DFT results

At the B3LYP-D4/C-PCM with no outer waters level, aqueous [MoO2(HPO4)(H2PO4)(OH)(H2O)]²⁻ (distorted octahedral, singlet, ligand bound by 2 phosphoryl O, protonated at phosphoryl O ×3; ligand, in any protonation state: phosphate) shows a shortest bond length from Mo to the ligand's phosphoryl O of 1.953 Å, a longest bond length from Mo to the ligand's phosphoryl O of 2.317 Å, a Mo–O_oxo distance of 1.705 Å, a Mo–OOH distance of 1.966 Å and a Mo–OH2 bond length of 2.328 Å.